| Compound | Symmetry | Functional | Result | lab value |
|---|---|---|---|---|
| Al<sub>2</sub>W<sub>3</sub>O<sub>12</sub> (aluminum tungstate) | Pbcn, #60 | r2SCAN meta-GGA | highest phonon at Γ with LO-TO splitting 1059 cm⁻¹ | - |
| MgB4 | Pnma | optB88-vdW | energy of formation -0.2 eV/atom | formation enthalpy = -25.1 kcal/mol, or -0.218 eV/atom (298 K, high-temperature equilibrium) |
| NbSe<sub>3</sub> (niobium triselenide) | P2<sub>1</sub>/m, #11 | revPBE+D3 | net moment 0.0 μB/atom | - |
| K<sub>3</sub>B<sub>6</sub>O<sub>10</sub>Cl (KBOC) | R3m, #160 | r2SCAN meta-GGA | energy of formation -2.6 eV/atom | - |